Computed values

Calculations on Pt incorporated on the Al sublattice (Pt_Al) in AlN (charge +1, 2 unpaired electrons) with PBEsol (remark: its small supercell probably lowers the symmetry) yield an on-site IFC of Pt (softest axis) of 13.6 eV/Å², a middle eigenvalue of the on-site force-constant matrix of Pt of 14.3 eV/Å² and an on-site force constant of Pt along the stiffest direction of 15.4 eV/Å².